According to DFT-PBEsol, YScPd$_{4}$Sn$_{2}$(11$\bar{2}$0) (R$\bar{3}$m, No. 166) (6.9 Å film) has a density of states within about 0.2 eV of the Fermi level of 0.456 states/eV per atom.
At the r2SCAN+rVV10 level, a Zn$_\text{Se}$ center in beta-indium monoselenide (P6$_{3}$/mmc, No. 194) (1 in 16) (remark: doubtful) shows a substitution energy of 3.17 eV.
According to PET-OMat-S (machine-learned potential), TaTcIrAl (F$\bar{4}$3m, No. 216) has a volume of 15.1 Å³ per atom.
At the DFT-r2SCAN level, a S$_\text{O}$ center (site 2 of 3) in double perovskite Sr$_{2}$ScNbO$_{6}$ (P2$_{1}$/c, No. 14) (1 in 24) (remark: doubtful: the cell may not be fully relaxed) shows a theoretical widest gap near the Fermi level of 2.981 eV and a theoretical gap between filled and empty levels of 2.981 eV.
At the r2SCAN+rVV10 level, a neutral Sc vacancy (10-fold site) in Sc2CoSi2 (C2/m) (30-atom cell, from the pure elements) shows a formation energy of 3.85 eV.
At the TASK level, a Te$_\text{Cl}$ center in K$_{4}$AuCl$_{3}$ (Pm$\bar{3}$m, No. 221) (1 in 12) shows a theoretical widest gap near the Fermi level of 4.860 eV and a theoretical gap between filled and empty levels of 0.000 eV.
At the DFT-HSE06 level, a neutral H$_\text{i}$ center in lithium hexafluorostannate (Li$_{2}$SnF$_{6}$) (P4$_{2}$/mnm, No. 136) (36-atom cell, from the pure elements) (remark: doubtful: it includes the strain energy of another functional's geometry) shows a formation energy of 2.33 eV.
According to DFT (LDA), a neutral Ag$_\text{Se}$ center in silver gallium selenide (AgGaSe$_{2}$) (P$\bar{4}$m2, No. 115) (32-atom cell) has a theoretical gap between filled and empty levels of 0.000 eV.
At the HSEsol level, InGa$_{2}$P$_{2}$Sb(010) (Imm2, No. 44) (8.2 Å film) shows an electron affinity of 3.93 eV.
At the PET-MAD-S 1.6 (machine-learned potential) level, the (11$\bar{2}$0) face of radium oxide (RaO) (P6$_{3}$/mmc, No. 194) (3.9 Å film) shows a surface energy of 0.17 J/m².
According to DFT-HSE06, a P$_\text{Si}$ center (site 3 of 5) in ordered Si$_{0.5}$Ge$_{0.5}$ (Pmm2, No. 25) (1 in 16) (remark: doubtful: it includes the strain energy of another functional's geometry) has a substitution energy of 0.69 eV.
According to DFT-HSE06, BaAgVTe$_{3}$(100) (P2$_{1}$/m, No. 11) (7.8 Å film) has a theoretical band gap of 0.95 eV.
At the DFT (LDA) level, a Te$_\text{Se}$ center (site 2 of 3) in Ba$_{2}$GeSe$_{4}$ (P2$_{1}$/m, No. 11) (1 in 16) (remark: doubtful: it includes the strain energy of another functional's geometry) shows a substitution energy of 0.56 eV.
According to SG4, Nb3Ta (Fmmm) has a volume of 17.6 Å³ per atom.
According to SevenNet-l3i5 (machine-learned potential), Y$_{3}$GaCu$_{4}$O$_{8}$ (C2/m, No. 12) has a volume of 14.6 Å³ per atom.
At the DFT-r2SCAN level, ordered Hf$_{0.5}$Ti$_{1.5}$MoC$_{2}$N (C2, No. 5) shows a mean distance from Hf to its 6 nearest neighbours of 2.219 Å and a mean distance from Ti to its 6 nearest neighbours of 2.162 Å.
At the DFT-r2SCAN level, a neutral V$_\text{Zr}$ center in Sc$_{2}$ZrCoCu$_{2}$Al$_{3}$ (Amm2, No. 38) (36-atom cell, from the pure elements) shows a formation energy of 3.57 eV.
At the DFT-PBEsol level, an In$_\text{Sn}$ center in ordered Sn$_{0.5}$Ge$_{0.5}$Se$_{0.5}$Te$_{0.5}$ (Cc, No. 9) (1 in 8) shows a lattice constant a of 8.620 Å, a lattice constant b of 8.390 Å, a lattice constant c of 7.337 Å, a mean distance from the doped site to its 6 nearest neighbours of 3.035 Å and a change in volume per atom of -0.444 %.
At the DFT-HSE06 level, Fe substituting for Mn in MnCr2SnO6 (R3) (1 in 4) shows a theoretical gap between filled and empty levels of 2.264 eV, a net spin moment of the cell of 5 μB and a largest spin moment on one atom of 4.547 μB.
According to DFT-PBEsol, an atomically thin sheet of CuC$_{3}$NH$_{4}$I has an electron affinity of 3.50 eV.
At the PBE0@PBE level, the (10-10) surface of wurtzite CdTe (P63mc) (4.0 Å film) shows an ionization potential of 6.19 eV. In experiments on CdTe (F-43m), the ionisation energy is 5.8 eV.
According to HSE12, ordered Fe$_{2}$Ga$_{0.5}$Al$_{2.5}$(110) (P4/mmm, No. 123) (8.2 Å film) has a net magnetic moment of 0.97 μB per atom.
At the DFT-PBEsol level, BeNaAgSnSe4 (I-4) shows a density of 4.820 g/cm³, a mean distance to the nearest neighbour of 2.401 Å, a lattice constant a of 5.487 Å, a lattice constant c of 13.14 Å, a mean distance from Ag to its 4 nearest neighbours of 2.643 Å and a mean distance from Na to its 4 nearest neighbours of 2.752 Å.
According to r2SCAN+rVV10, Hf$_{3}$Fe$_{2}$Cu(110) (P4/mmm, No. 123) (4.4 Å film) has a work function of 3.99 eV.